DFT results

When MoRu5 (Cmmm, no. 65) (at 6 GPa) is calculated with HSE, the density of states within about 0.2 eV of the Fermi level is 0.774 states/eV per atom.
When TaCu2 (I4/mmm) is calculated with HSEsol, the density of states within about 0.2 eV of the Fermi level is 0.662 states/eV per atom and the mean Fermi velocity is 6.246 10⁵ m/s.
We ran GGA-PBEsol on CoNi2Ge4 (C2/m, no. 12) (on the lattice of CoPt2Ge4) and found that its density of states within about 0.2 eV of the Fermi level is 0.478 states/eV per atom.
When Pd8Al (I4/mmm) (at 1.5 GPa) is calculated with r²SCAN, the density of states within about 0.2 eV of the Fermi level is 1.026 states/eV per atom.
When HfTiZr4Si4 (P4/m, no. 83) (+2% biaxial strain in the (001) plane) is calculated with HSE03, the density of states within about 0.2 eV of the Fermi level is 0.715 states/eV per atom, the energy relative to the unstrained cell is 11.94 meV/atom and the mean in-plane stress, positive in tension is 4.943 GPa.
When SrFe2Se4 (I4/m, no. 87) (+1.6% biaxial strain in the (001) plane) is calculated with GGA-PBEsol, the density of states within about 0.2 eV of the Fermi level is 0.706 states/eV per atom, the spin polarisation near the Fermi level is -28.05 %, the largest spin moment on one atom is 0.539 μB, the energy relative to the unstrained cell is 2.543 meV/atom and the mean in-plane stress, positive in tension is 1.253 GPa.
When TaFeRh6 (P4/mmm, no. 123) is calculated with mBEEF, the density of states within about 0.2 eV of the Fermi level is 0.600 states/eV per atom, the spin polarisation near the Fermi level is 13.32 % and the largest spin moment on one atom is 3.392 μB.
When Mn2Hg2S3Te (Pmmm, no. 47) is calculated with r²SCAN (remark: not the ground state), the density of states within about 0.2 eV of the Fermi level is 0.209 states/eV per atom, the spin polarisation near the Fermi level is 38.42 % and the largest spin moment on one atom is 4.539 μB.
When ZrSnSSe3 (Cm, no. 8) is calculated with rev-vdW-DF2, the density of states within about 0.2 eV of the Fermi level is 0.256 states/eV per atom.
When GaSb (Cmcm, no. 63) is calculated with rev-vdW-DF2, the density of states within about 0.2 eV of the Fermi level is 0.399 states/eV per atom, the mean Fermi velocity is 9.869 10⁵ m/s and the energy relative to the wurtzite structure is 138.4 meV/atom.
We ran BEEF-vdW on purple plague (AuAl2) (Fm-3m, no. 225) (-1% biaxial strain in the (111) plane) and found that its density of states within about 0.2 eV of the Fermi level is 0.307 states/eV per atom, its mean Fermi velocity is 10.81 10⁵ m/s, its energy relative to the unstrained cell is 1.488 meV/atom and its mean in-plane stress, positive in tension is -1.393 GPa.
When Sr3Al2In4 (C2/m, no. 12) is calculated with GGA-PBEsol, the density of states within about 0.2 eV of the Fermi level is 0.405 states/eV per atom, the shear modulus (Hill average) is 26.42 GPa, the Young's modulus (Hill average) is 64.77 GPa, the Poisson's ratio (Hill average) is 0.226, the longitudinal speed of sound in a polycrystal is 3.819 km/s and the transverse speed of sound in a polycrystal is 2.273 km/s.
We ran DFT-LDA on PdNiInSb (P4mm, no. 99) and found that its density of states within about 0.2 eV of the Fermi level is 0.403 states/eV per atom and its mean Fermi velocity is 5.521 10⁵ m/s.
When Zr6PdSe2 (P-62m) is calculated with GGA-PBEsol, the density of states within about 0.2 eV of the Fermi level is 0.577 states/eV per atom.
We ran EV93 on YTi2Co3 (P4/mmm, no. 123) (remark: doubtful) and found that its density of states within about 0.2 eV of the Fermi level is 0.916 states/eV per atom.
When TiWNi2Si4 (P2/m, no. 10) is calculated with mBEEF, the density of states within about 0.2 eV of the Fermi level is 0.422 states/eV per atom.